Simulation summary

| Formula | Case | Theory | Remark | Result |
|---|---|---|---|---|
| low-density amorphous structure of InGaZnO4 at 5.24 grams per cubic centimetre | O atom (bonded to 1 In and 2 Ga; 2.95 Å from the defect) at interstitial H (charge +1; as a hydroxyl; nearest metals Ga at 2.4 Å, Zn at 2.4 Å, In at 3.1 Å, Ga at 3.3 Å and Ga at 3.3 Å) | r2SCAN | such values missed their lab check; a learned potential made the glass | NQCC C_Q for ¹⁷O 4.67 MHz; electric field gradient asymmetry parameter 0.23 |
| a-InGaO (In:Ga = 3:1) | O atom (bonded to 3 In at 2.14 to 2.18 Å), no defects, quench #4 | LAK on r²SCAN geometries | such values missed their lab check; a learned potential made the glass | NQCC C_Q for ¹⁷O 4.71 MHz |
| gas-phase dissociation SiMe2(OSiMe3) → SiMe(OSiMe3) + CH3 | - | B2GP-PLYP-D3(BJ)//ωB97X-D3(BJ) | not checked against measurements | bond dissociation energy (BDE) at 0 K 2.30 eV |
| clean TiN(100) | bis(ethylcyclopentadienyl)ruthenium adsorbed on a full inhibitor layer of aniline (bound by aniline → C6H6N* + ½ H2; 4.5 per nm²), 1.78 nm² supercell | rev-vdW-DF2//r²SCAN+rVV10 | not checked against measurements | molecular ΔE_ads (negative for binding) -0.50 eV |
| substitutional O at the Ti site 4.7 Å below the Si-terminated C54-TiSi2(111) surface | lattice parameters a < b < c, O moves off the lattice site on relaxation | rev-vdW-DF2 | the clean surface is partly reconstructed | O z-coordinate relative to the top atoms of the clean slab (positive towards vacuum) -4.38 angstrom; O displacement from the ideal lattice site 1.57 angstrom; d_min(O–Si) 1.76 angstrom; d_min(O–Ti) 2.05 angstrom; q_Bader(O) -1.59 e; greatest distance moved by a host atom 0.56 angstrom |
| gas-phase reaction Ni(CO)3(PF3) → Ni(CO)3 + PF3 | - | a collision-limit estimate on CCSD(T)//PBE0-D3(BJ) | not checked against measurements; the program warned about an electronic state | upper bound on log10(k∞/s⁻¹) at 200 °C 4.5; upper bound on log10(k∞/s⁻¹) at 300 °C 7.0; upper bound on log10(k∞/s⁻¹) at 400 °C 8.7 |
| clean Ge(001)-2×1 terminated by a monolayer of Si | reaction Ge2H6(g) → GeH3* + GeH3* (dissociative adsorption; the two halves go to facing atoms of two dimer rows) at whichever two nearby dimer atoms give the lowest path (bare Si and bare Si), 2.56 nm² surface cell | r²SCAN+rVV10 | a state with two lone dangling bonds may have a lower, spin-polarized form | zero-point correction to ΔE_rxn, from the separated reactants to the product 0.04 eV |
| SiMeCl3 adsorbed on amorphous SiO2 with 4.1 OH per nm² | molecular adsorption, coverage 0.69 nm⁻² | HSE06-D3//r²SCAN+rVV10 | the same calculation in r2SCAN+rVV10 missed its lab check; one small patch, and a learned potential made the glass; the surface is metastable, as it has a lower form | adsorbate binding energy Eb (more negative = stronger binding) -0.86 eV |
| O at an interstitial site in amorphous Ga-Zn oxide (Ga:Zn = 5:1 at. ratio) | at a site where it rests at charge 0 as a peroxide ion, with O bonded to Ga at 2.00 Å, Zn at 2.32 Å, and O bonded to Ga at 1.89 Å, Ga at 1.93 Å, Fermi level at the conduction band minimum, against ½O2 | HISS | a learned potential made the glass; not checked against measurements, and a related check on crystals missed; a single hole may be bound too weakly; one site in one model | defect formation energy, q = -1 -0.26 eV |
| bare Ru(0001) slab | one impact of a neutral 25 eV Cl atom, 0° off normal, aimed 0.1 Å from the uppermost Ru, initial line of flight 0.10 Å from top Ru and 1.48 Å from Ru at depth 2.0 Å, T_sub = 0 K, depth w.r.t. the uppermost host atom (+ below, − above) | r²SCAN molecular dynamics | one trajectory, not a mean | depth of the projectile at t = 0.7 fs -3.41 angstrom; depth of the projectile at t = 5.9 fs -2.78 angstrom; depth of the projectile at t = 11 fs -2.15 angstrom; depth of the projectile at t = 16.4 fs -1.53 angstrom; depth of the projectile at t = 19.6 fs -1.32 angstrom; depth of the projectile at t = 29.2 fs -1.70 angstrom |
| Si0.75Ge0.25(001)-(2×1) at the Si in-plane lattice parameter (ε = −1.0%), otherwise clean | reaction Cl* + H* → HCl(g) (recombinative desorption) at the two atoms of one dimer (Si-Cl and Si-H), 2.36 nm² surface cell | RPBE//r²SCAN+rVV10 | r2SCAN+rVV10 missed its lab check on barriers; a lower path may exist; no saddle was found; one random arrangement of the alloy | Ea 2.24 eV |
| reaction SiH4* → SiH3* + H* on Ni/Si-terminated NiSi(111) precovered with 1.9 (Cp) per nm² | surface cell area 1.54 nm² | r²SCAN+rVV10//rev-vdW-DF2 | the same calculation in rev-vdW-DF2 missed its lab check on clean surfaces' barriers; the surface itself rearranges; the clean surface's cell may differ in width; the clean surface's value is doubtful; it binds differently on the clean surface; the top lies below the separated reactants or products | ETS(covered) − ETS(clean), both relative to the gas phase -0.35 eV |
| Ruddlesden-Popper Sr4Hf3O10 | stress-free, space group P21/c, the ideal Ruddlesden-Popper cell's axes a ≤ b | PBEsol | not checked against measurements; the Ruddlesden-Popper cell can't hold tilts that may lower it | average M–X–M angle between connected octahedra 157.7 degrees; maximum angular distortion of the unit cell from 90° 0.3 degrees |
| hydroxylated α-Al2O3(0001) with 15.3 bridging OH/nm², after substitution of 10.2 OH/nm² by Cl | reaction OH(surface) + 1/2 Cl2(g) → Cl(surface) + 1/2 O2(g) + 1/2 H2(g), 1.37 nm² surface cell | rev-vdW-DF2//r²SCAN+rVV10 | not checked against measurements; a rebuilt layer, which a real surface needn't reach | mean energy change of the reaction on going from zero to this coverage 1.91 eV |
| the gas-phase reaction Cu(hfac)2(PMe3) → Cu(hfac)2 + PMe3 | hfac: hexafluoroacetylacetonato | ωB97M(2)//PBE0-D3(BJ) | this method missed its lab check | bond dissociation enthalpy (BDE) at 298 K 91.8 kJ/mol |
| amorphous Hf2Si2O5N2 with one added Cu atom | in charge state +1, EF = (E_VBM + E_CBM)/2, averaged over the most favourable site per cell | r²SCAN+rVV10 on r²SCAN geometries | not checked against measurements; a learned potential made the glass | heat of solution relative to bulk Cu 0.92 eV; solution energy with a gas-phase Cu atom as reference -3.22 eV |